* the reaction Ru(PF3)3* → Ru(PF3)2* + PF3* on Al/Ru-terminated RuAl(110): harmonic transition-state theory on optB88-vdW//rev-vdW-DF2 (remark: the same calculation in rev-vdW-DF2 missed its lab check on barriers; a pose with a barely broken bond is lower) log10 of the reverse rate constant in s⁻¹ at 300 °C, per site at unit coverages 6.2
* CH3CH2OH* dissociation to CH3CH2O* + H* on C2H5/Ru(0001) with 4.9 C2H5 species/nm², 1.02 nm² cell: harmonic transition-state theory on RPBE//rev-vdW-DF2 (remark: the layer has a lower arrangement that the search missed; the layer rearranges into a lower form than its reference; the search may have missed a lower arrangement of the layer) log10 of the reverse rate constant in s⁻¹ at 300 °C, per site at unit coverages 6.9
* dissociation of adsorbed SiH2I2 into adsorbed SiHI2 and H on the Si-terminated C54-TiSi2(111) surface precovered with 3.7 N(CH3)2/nm², 1.36 nm² cell: harmonic transition-state theory on r2SCAN+rVV10//rev-vdW-DF2 (remark: the same calculation in rev-vdW-DF2 missed its lab check on clean surfaces' barriers; the layer rearranges into a higher form than its reference, and a lower one may exist) log10 of the reverse rate constant in s⁻¹ at 300 °C, per site at unit coverages 0.5
* the reaction H2O* → OH* + H* on Mo(321) precovered with 2.7 CH2CHCH2 per nm², 1.11 nm² cell: harmonic transition-state theory on rev-vdW-DF2 (remark: this method missed its lab check on clean surfaces' barriers) log10 of the reverse rate constant in s⁻¹ at 300 °C, per site at unit coverages -3.7
* AlI2* → AlI* + I* on the Al-terminated NiAl(100) surface: harmonic transition-state theory on RPBE//rev-vdW-DF2 log10 of the reverse rate constant in s⁻¹ at 300 °C, per site at unit coverages 5.5
* elementary step H2O* ⟶ OH* + H* on a Rh(211) surface precovered with hexafluoroacetylacetonate at 1.7 nm⁻², 1.78 nm² cell, hfac: hexafluoroacetylacetonate: harmonic transition-state theory on r2SCAN+rVV10//rev-vdW-DF2 (remark: the same calculation in rev-vdW-DF2 missed its lab check on clean surfaces' barriers; the layer has a lower arrangement that the search missed; counts from the reactant's rearranged layer; the search may have missed a lower arrangement of the layer; the slab's lower magnetic state isn't used) log10 of the reverse rate constant in s⁻¹ at 300 °C, per site at unit coverages 2.1
* CH3CH2OH* dissociation to CH3CH2O* + H* on CH2CHCH2/Ir(111) with 2.9 CH2CHCH2 species/nm², 1.03 nm² cell: harmonic transition-state theory on r2SCAN+rVV10//rev-vdW-DF2 (remark: the same calculation in rev-vdW-DF2 missed its lab check on clean surfaces' barriers; the layer rearranges into a higher form than its reference, and a lower one may exist) log10 of the reverse rate constant in s⁻¹ at 300 °C, per site at unit coverages 6.8